Computed values

With DFT (PBEsol), we obtain for tetragonal GaAlRh₂Li₄ (No. 115) a density of states within about 0.4 eV of the Fermi energy of 0.310 states/eV per atom and a ΔH_mix relative to Li₂RhGa (F4̄3m) and Li₂RhAl (F4̄3m) of -1.044 meV atom⁻¹. Calculations on hexagonal In₂SeS (No. 186) with DFT-LDA yield an electron effective mass m* of 0.08 m_e. Calculations on a neutral Ir vacancy (4-fold site) in hexagonal Ir₆ScSi₄ (No. 187) (33-atom cell, from the pure elements) with DFT (r2SCAN) yield a ΔEf of 1.59 eV. Calculations on tetragonal SnAg₂BeS₄ (No. 121) with hybrid DFT (HSE06) yield a calculated bandgap energy of 1.51 eV. With LAK, we obtain for tetragonal WAl₂O₆ (No. 136) a calculated largest energy gap near the Fermi level of 2.087 eV and a calculated HOMO-LUMO gap of 2.087 eV. Calculations on trigonal PbCa₂Br₆ (No. 162) with DFT-LDA yield an electron effective mass m* of 0.64 m_e. With hybrid DFT (HSE06), we obtain for a (101) slab of tetragonal Hf₅Te₄ (No. 87) (7.0 Å film) a work function Φ of 3.84 eV. Calculations on orthorhombic ZnNi₂Sc₂ (No. 71) with DFT (PBEsol) yield a Debye temperature from elastic constants of 371.3 K. Calculations on a (101̄0) slab of hexagonal Al₃PdNb₂ (No. 194) (13.5 Å film) with DFT (PBEsol) yield a density of states within about 0.2 eV of the Fermi energy of 0.601 states/eV per atom. With PET-OMAD-S (machine-learned potential), we obtain for a Se-on-S substitution (next to 1 Cd and 3 Hg) in rhombohedral Hg₃CdMgS₅ (No. 160) (1 in 20) a ΔE_sub of 0.07 eV. With BEEF-vdW, we obtain for cubic AuMgCa₄ (No. 216) (remark: doubtful: it includes the strain energy of another functional's geometry) a formation energy of -0.35 eV atom⁻¹. Calculations on a neutral La vacancy in tetragonal NiPdLa₄ (No. 124) (24-atom cell, from the pure elements) with SOGGA (remark: doubtful: it includes the strain energy of another functional's geometry) yield a ΔEf of 1.62 eV. Calculations on Ga2AlAsSb2 (Pm) with HSE12 yield a calculated largest energy gap near the Fermi level of 0.970 eV and a calculated HOMO-LUMO gap of 0.970 eV. With DFT (PBEsol), we obtain for Ni substituting for Ga (site 2 of 2) in CdGa4O7 (C2/c) (1 in 8) a ΔE_sub of 4.03 eV. With hybrid DFT (HSE06), we obtain for a (010) slab of monoclinic TlHClBr (No. 8) (12.5 Å film) a calculated lowest direct band-gap energy E_dir of 4.447 eV. Calculations on monoclinic VNbZrGe₆ (No. 3) with DFT (PBEsol) yield a calculated bandgap energy of 0.00 eV.